CaF2 (Fm-3m), Ti on Ca's site, in the growth that favours it most, with chemical potentials relative to the elements of -0.19 eV for Ti and -3.08 eV for Ca | r2SCAN with HSE06 band edges (remark: the defect may not keep this charge in a larger cell; an unsure finite-size correction; not checked against measurements) | formation energy with Fermi level at valence band top (charge -3) 28.30 eV
gas-phase reaction V(OiPr)4 + NH3 → V(NH2)(OiPr)3 + iPrOH | ωB97M-V//PBE0-D3(BJ) (remark: not checked against measurements; the barrier from the reactants' complex may be much higher) | activation enthalpy at 298 K (one step, from separated reactants) 65.1 kJ/mol | Gibbs energy of activation at 298 K and 1 bar (one step, from separated reactants) 115 kJ/mol | Gibbs energy of activation at 500 K and 1 bar (one step, from separated reactants) 149 kJ/mol | Gibbs energy of activation at 700 K and 1 bar (one step, from separated reactants) 181 kJ/mol
amorphous In-Ga-Zn oxide (In:Ga:Zn = 10:1:1), O atom (bonded to 3 In; 3.94 Å from the defect) at interstitial H (charge -1; as H on metal; nearest metals In at 1.9 Å, In at 2.2 Å, In at 2.6 Å, In at 3.2 Å and In at 3.3 Å) | HSE06 on r2SCAN geometries (remark: such values missed their lab check; a learned potential made the glass; usually not the lowest form at this charge) | quadrupole coupling C_Q of ¹⁷O 5.24 MHz
hydroxylated α-Al2O3(0001), with 15.3 bridging OH per nm², surface O atom (bonded to Al, and to Mo of the adsorbate; 0.6 Å above the adsorbate-free surface's top heavy atom) beside the adsorbed product of the step O-MoF5* + H2O → O-MoF4(OH)* + HF (earlier: MoF6 binds at O-H and loses F as HF), coverage 0.73 per nm² | r2SCAN ΔSCF on r2SCAN+rVV10 geometries (remark: its lab check passed, but had no case like this; the product may have lower forms; less sure, as electrons probably drifted into a level that the hole pulls down) | core-level O 1s binding energy (from the vacuum level of the adsorbate-free surface, calibrated to one measured line) 536.05 eV | core-level O 1s binding-energy shift (relative to the substrate's own line) 1.81 eV | final-state (screening) part of the O 1s shift (relative to the substrate's own line) -0.92 eV
β-Si3N4 (P63/m), Sb on N's site, charge -1, spin 1/2, on the N site with 3 Si at a mean 1.74 Å, about Cs symmetry, nucleus: N with 3 Si at 1.68 to 1.83 Å, 1.83 Å from the atom with the most spin, mean of 2 alike | DD-PBE0 on HSE06 geometries (remark: this charge is never the stable one) | isotropic ¹⁴N hyperfine coupling a 58.3 MHz | axial ¹⁴N hyperfine coupling b (A∥ = a + 2b) 3.76 MHz | quadrupole coupling eQVzz/h of ¹⁴N -1.88 MHz | net spin on the atom (in its Voronoi cell) 0.097 electrons
cleavage of chlorine from surface-bound MoOCl2, with MoOCl and Cl both staying adsorbed, on Mo3Si(110) terminated by silicon | harmonic transition-state theory on rev-vdW-DF2 (remark: this method missed its lab check on barriers; the saddle is mainly another motion than the bond's breaking) | log10 of the forward rate constant in s⁻¹ (200 °C) 11.4 | log10 of the forward rate constant in s⁻¹ (300 °C) 11.7 | log10 of the forward rate constant in s⁻¹ (400 °C) 11.8 | log10 of the backward rate constant in s⁻¹ (300 °C, per site at unit coverages) 10.7
bare TiN(100) slab, H2 adsorbed on a full inhibitor layer of ethanol (bound by EtOH → C2H5O* + ½ H2; 6.7 per nm²), simulation cell cross-section 1.78 nm² | r2SCAN+rVV10 (remark: this method missed its lab check on layers' densities and losses) | molecular adsorption energy (negative if bound) -0.04 eV
the aqueous cleavage of the Si-N bond of Si(NHSiH3)F2-NHSiH3 (a cluster model of silicon nitride) by HF, 3 further explicit waters, etchant at 1 mol/L, associative path | r2SCAN-D4/SMD//B3LYP-D4 (remark: this method missed its lab check; no saddle was found, so a constrained structure stands in for it) | Gibbs energy of the third transition state relative to the separated reactants (Si-N breaks, 25 °C) 1.0 kJ/mol
copper (Cu), point defect Ni_Cu | r2SCAN (remark: the same calculation in PBEsol missed its lab check) | isotropic principal value of the elastic dipole (positive if it expands the crystal) -1.3 eV
(2×1)-reconstructed Si(100) carrying one Cl on every dimer atom, etch step (*Si)2SiCl2 → the surface without it + SiCl2(g) (SiCl2 leaving; once the site has reacted with 1 Cl2), 1.18 nm^2 surface supercell | RPBE//r2SCAN+rVV10 (remark: r2SCAN+rVV10 missed its lab check on barriers; includes the strain of a crowded layer) | activation barrier 0.53 eV | reverse barrier (from the adsorbed products) 0.63 eV | overall barrier (largest rise from any state to a later one, desorption included) 0.53 eV
breaking of the Y-O bond in a cluster model of Y2O3, YCl2(H2O)-OY(OH)2(H2O), on reaction with HF2⁻ in the aqueous phase, microsolvated by 3 extra waters, 1 mol/L etchant, metal binds the entering ligand first | r2SCAN-D4/SMD//B3LYP-D4 (remark: this method missed its lab check; the change with temperature is unreliable; the metal has fewer neighbors than in many solids, so may react far more easily than its film; the metal may hold too few waters; ωB97M-V's barriers on metals are below measured ones; forms with a further bridge, which can be much lower, were left out) | log10 of the Eyring rate per bond in s⁻¹ (80 °C, 1 mol/L of etchant) 6.0
orthorhombic (Pca2_1) Hf0.5Zr0.5O2(111) ferroelectric capacitor with Ru(0001) electrodes at zero bias, 6 cation planes thick, ordered alloy, hcp Ru strained to fit the film, abrupt single-domain model, polarization counted from cubic fluorite, with 1 O removed for each outermost cation at its top interface, polarized toward the top interface | PBEsol on r2SCAN+rVV10 geometries (remark: not checked against measurements; includes any change in the interface's reconstruction) | energy change from the stoichiometric interface (relative to O2 at 0 K, uncorrected) 4.04 eV per O removed
interstitial H near the interface of SiO2 on the polar faces of 4H-SiC, 2.0 Å into the amorphous SiO2 from interface 2, the C face, (000-1), of 4H-SiC against SiO2, bonded to 1 O at charge +1, bonded to 1 C at charge -1 | TASK (remark: one site in one model; the H stays a proton, with its electrons on the stack's own atoms; its depth differs with its charge; the same calculation in HSE06 missed its lab check) | effective correlation energy U (charge 0) 0.21 eV
cristobalite-like germanium(IV) selenide (I-42d, No. 122), point defect H_Se | G0W0 from r2SCAN + r2SCAN+rVV10 relaxation energies (remark: not converged with the cell's size; not checked against measurements) | transition level above valence band (+1/0) 0.96 eV | transition level above valence band (0/-1) 1.10 eV
wurtzite AlN (P63mc), Mn on Al's site, charge -1, 5 unpaired electrons, no free-carrier scattering, 1e20 defects/cm³ | r2SCAN + T-matrix and Boltzmann transport (remark: this method missed its lab check on dopants that give free carriers; the defect's scattering is probably a little low; leaves out scattering by the defect's spin or reorientation) | lattice thermal conductivity at 300 K (perpendicular to c) 173 W/(m K) | lattice thermal conductivity at 300 K (along c) 166 W/(m K)
amorphous Si2N2O (1.7 NH2/nm², 3.4 OH/nm², 3.4 NH/nm²), butanethiol adsorbed, simulation cell cross-section 1.18 nm² | r2SCAN+rVV10 (remark: not checked against measurements; one patch of a glass that a learned potential made; the slab has a lower form) | molecular adsorption energy (negative if bound) -0.73 eV